Calculated properties

Q: What does r²SCAN give for Mg₅Ag₃ in I4/mmm, No. 139?
A: The plasma frequency ωp is 7.27 eV, the RMS Fermi velocity is 12.0 ×10⁵ m/s, the ρ0 × λ is 11.6 ×10⁻¹⁶ Ω m², the lowest free-carrier plasma energy is 6.64 eV, the largest principal plasma frequency is 7.57 eV and the ρλ product along the best axis is 10.8 ×10⁻¹⁶ Ω m².

Task: estimate the r²SCAN result for Gd₂Mn₃Cu₉P₇ in P6̄, No. 174.
Answer: plasma frequency ωp 1.09 eV, RMS Fermi velocity 2.80 ×10⁵ m/s, ρ0 × λ 121 ×10⁻¹⁶ Ω m², lowest free-carrier plasma energy 0.86 eV, largest principal plasma frequency 1.45 eV and ρλ product along the best axis 69.7 ×10⁻¹⁶ Ω m²

Q: What does r²SCAN+rVV10 give for La₄Sb₂TeS in Imma, No. 74?
A: The plasma frequency ωp is 3.26 eV, the RMS Fermi velocity is 5.72 ×10⁵ m/s, the ρ0 × λ is 27.4 ×10⁻¹⁶ Ω m², the lowest free-carrier plasma energy is 3.15 eV, the largest principal plasma frequency is 3.38 eV and the ρλ product along the best axis is 25.6 ×10⁻¹⁶ Ω m².

Task: estimate the r²SCAN result for Y₃ZrZn₂ in P4/mmm, No. 123.
Answer: plasma frequency ωp 2.66 eV, RMS Fermi velocity 2.74 ×10⁵ m/s, ρ0 × λ 20.5 ×10⁻¹⁶ Ω m², lowest free-carrier plasma energy 2.41 eV, largest principal plasma frequency 2.77 eV and ρλ product along the best axis 19.4 ×10⁻¹⁶ Ω m²